Calculated properties

Task: estimate the ωB97M-V//ωB97X-D3(BJ) result for gaseous LaH(NHMe)2 (name: hydridobis(methylamido)lanthanum) (remark: not checked against measurements).
Answer: vertical IE 8.09 eV, adiabatic IE with rearrangement upon ionization 6.02 eV, vertical electron affinity EA_v 0.08 eV, adiabatic EA 0.25 eV and VDE of the anion 0.36 eV

Q: What does r2SCAN-D4//ωB97X-D3(BJ) give for gaseous GaI2 (name: gallium diiodide) (remark: not checked against measurements)?
A: The vertical IE is 8.28 eV, the adiabatic IE is 7.50 eV and the adiabatic EA is 3.03 eV.